DFT results

Mn2FeMoO6 (P1)
functional: r2SCAN+U
density: 5.38 g/cm3
energy relative to the most stable decomposition products: 68 meV per atom

Ba₂FeTiO₆ (I4/mmm, tetragonal)
functional: r2SCAN+U
density: 6.21 g/cm3
energy relative to the most stable decomposition products: 33 meV per atom
DOS at EF: 0.07 per eV per atom